Computed values

P0.6Ga0.4O2.1/4H-SiC / r2SCAN with hybrid band edges (remark: a learned potential made the glass) / VBO (hole barrier) 2.699 eV
largely disordered Ba3Al on amorphous HfO2 with 4.5 O/nm² between them / r2SCAN with HSE06 band edges (remark: a learned potential made the glass; doubtful) / Schottky barrier Φ_p 4.708 eV
crystalline Zr3WC4 on amorphous Al2O3 with 7 O/nm² between them / r2SCAN with HSE06 band edges (remark: a learned potential made the glass; doubtful) / Schottky barrier Φ_p 3.938 eV
crystalline PtRu on top of HfO2, with 2 interfacial O atoms per nm² / r2SCAN with HSE06 band edges (remark: a learned potential made the glass; doubtful) / Schottky barrier Φ_p 2.705 eV
crystalline Ta3WN4 on top of ZrO2, with 2 interfacial O atoms per nm² / r2SCAN with HSE06 band edges (remark: a learned potential made the glass; doubtful) / Schottky barrier Φ_p 3.22 eV
crystalline Ta on amorphous Al2O3 / r2SCAN with HSE06 band edges (remark: a learned potential made the glass; doubtful) / Schottky barrier Φ_p 4.43 eV
HfO2/GaN (0001) / r2SCAN with hybrid band edges (remark: a learned potential made the glass; this method failed its lab check) / VBO (hole barrier) 0.92 eV / IPE threshold 5.10 eV; vs experiment: the interface of GaN with HfO2: valence band offset 0.5 eV (GaN's edge is the higher, ALD HfO2, XPS)
crystalline Hf3Pd on top of ZrO2 / r2SCAN with HSE06 band edges (remark: a learned potential made the glass; doubtful) / Schottky barrier Φ_p 4.272 eV
amorphous Hf0.7P0.3O2.15 on GaN / r2SCAN with hybrid band edges (remark: a learned potential made the glass) / VBO (hole barrier) 1.511 eV
amorphous Sc0.6Ca0.4O1.3 on GaN / r2SCAN with hybrid band edges (remark: a learned potential made the glass) / VBO (hole barrier) 0.927 eV
crystalline Ta3NbN4 on top of ZrO2, with 4.5 interfacial O atoms per nm² / r2SCAN with HSE06 band edges (remark: a learned potential made the glass; doubtful) / Schottky barrier Φ_p 3.418 eV
W on amorphous Al2O3 / r2SCAN with HSE06 band edges (remark: a learned potential made the glass; doubtful) / Schottky barrier Φ_p 4.344 eV
crystalline RhW on top of Al2O3, with 2 interfacial O atoms per nm² / r2SCAN with HSE06 band edges (remark: a learned potential made the glass; doubtful) / Schottky barrier Φ_p 3.927 eV
crystalline VN on top of HfO2, with 4.5 interfacial O atoms per nm² / r2SCAN with HSE06 band edges (remark: a learned potential made the glass; doubtful) / Schottky barrier Φ_p 2.695 eV
Tm0.7Al0.3O0.91N0.39/GaN / r2SCAN with hybrid band edges (remark: a learned potential made the glass; 4f levels left out) / VBO (hole barrier) -0.164 eV
CuNi on top of HfO2 / r2SCAN with HSE06 band edges (remark: a learned potential made the glass; doubtful) / Schottky barrier Φ_p 3.737 eV